First-principles data

r2SCAN+rVV10 predicts that a SrTiO3-based perovskite alloy with 3 Y on the Sr sublattice and 3 Al on the Ti sublattice per 8 formula units (one quasi-random cell, stress-free) (remark: not checked against measurements) has an E − 0.625 E(perovskite SrTiO3) − 0.375 E(perovskite YAlO3) of 189.2 meV per formula unit.